First-principles data

rhombohedral Li4AuCuSb2 in R3m, #160 | PET-OMat-S (machine-learned potential) | lowest optical-branch frequency at the BZ center (negative for an imaginary mode) 38.13 1/cm